[TASK] cubic LiHfPtGa (space group F-43m): electron effective mass m* = 2.13 m_e
[PBEsol+DMFT] tetragonal Mn2Fe5In (space group I4/mmm), on the lattice of Mn2Fe5Al: largest lasting magnetic moment of any d shell in the paramagnetic regime = 2.263 μB, max. d-shell μ_inst = 2.556 μB
[PBEsol] tetragonal UCo2Ge2 (space group I4/mmm), +2.4% biaxial strain in the (001) plane: calculated band-gap energy = 0.0 eV; vs experiment: unstrained UCo2Ge2 (LT, ThCr2Si2 type, I4/mmm): band gap 0 eV (a metal, no gap)
[SCAN] tetragonal CdS (space group I-4m2), on the lattice of MnS: electron effective mass m* = 0.17 m_e; vs experiment: unstrained CdS (P63mc): electron mass 0.2 m_e (0 K)
[PBEsol] hexagonal UCo4B (space group P6/mmm) (remark: doubtful): magnetic moment = 0.1 μB per atom
[HSE06] CsLaCdSe3 (space group Cmcm): ρ = 4.920 g/cm^3, average nearest-neighbor distance = 2.885 angstrom, lattice parameter a = 4.457 angstrom, b-axis length = 16.20 angstrom, cell length c = 11.62 angstrom
[PBEsol+SOC] tetragonal U2N2Te (space group I4/mmm), +3.6% shear strain between [100] and [001]: calculated band-gap energy = 0.0 eV
[LDA] Sn3GeO8 (space group Pmmm), -1% biaxial strain in the (010) plane: directionally averaged hole effective mass (harmonic mean) = 1.579 m_e
[HSEsol] Pb5Se4Te (space group I4/mmm): calculated band-gap energy = 0.6 eV
[vdW-DF3-opt1] tetragonal Sr2Au3AlGe4 (space group P-4m2): density of states within about 0.2 eV of the Fermi energy = 0.313 states/eV per atom
[r2SCAN] orthorhombic MnFe3PdPt5 (space group Pmm2) (remark: not the ground state; without LO-TO splitting): maximum zone-center phonon frequency (no LO-TO splitting) = 242 cm-1
[r²SCAN+rVV10] monoclinic CaSnCl4 (space group C2/m), +1.2% biaxial strain in the (100) plane: lattice parameter a = 13.33 angstrom, b-axis length = 4.180 angstrom, cell length c = 7.351 angstrom, ρ = 2.899 g/cm^3, average nearest-neighbor distance = 2.770 angstrom, d_min(Ca–first shell) = 2.745 angstrom